DFT results

| Compound | Case | Method | Remark | Number of electrons transferred from the defect to the electrode (Bader) | Bader charge of the N atom [e] |
|---|---|---|---|---|---|
| interstitial N in a stack of orthorhombic Hf0.5Zr0.5O2 between TiN(111) electrodes with 5.6 more O per nm² | 1.5 Å from the electrode's outer plane at interface 1, 6.3×10¹³ per cm² | HSE06 | one site in one model; the defect moves or rebonds away from this site; run without spin | -0.40 | -1.87 |